First-principles data

When an O atom (bonded to 4 In; 3.59 Å from the defect) at an O vacancy holding one H (charge +1; as H on metal; the missing O was bonded to 2 In and 1 Zn; nearest metals In at 2.1 Å, In at 2.1 Å, Zn at 2.7 Å, Zn at 3.6 Å and Zn at 3.6 Å) in low-density a-InGaZnO<sub>4</sub> (ρ = 5.53 g/cm³) is calculated with HSE06 on r²SCAN geometries (remark: such values missed their lab check; a learned potential made the glass), the NQCC C_Q for ¹⁷O is 2.28 MHz.